First-principles data

nickel at the symmetric [-111] tilt boundary Σ7 (321) of fcc rhodium, occupying Rh lattice sites, 1.23 solutes per nm²
functional: PBEsol + Landauer transport
remark: the same calculation in r2SCAN missed its lab check on pure metals' clean boundaries; what a magnetic solute adds depends strongly on the functional; the functionals differ on the solute's moment; may not be converged; its magnetic state is unsure
AR_↑: 0.990 fΩ m²
spin-down specific resistance: 0.990 fΩ m²